Computed values

compound  case  functional  remark  E_B(Al 2p3/2) (adsorbate-free surface E_vac = 0, calibrated to one experimental line) [eV]
hydroxylated alpha-phase Al2O3 (0001) with 15.3 × 10¹⁴ bridging OH groups per cm²  Al atom (in C4H10AlO; bonded to O and C, and to 2 O of the surface) of the adsorbed product of the step O-H* + AlMe2(OiPr) → O-AlMe(OiPr)* + CH4, surface coverage 0.73 nm⁻²  HSE06 ΔSCF on r²SCAN+rVV10 geometries  its lab check passed, but had no case like this; its calibration, in a metal, may not carry over; the product may have lower forms  77.34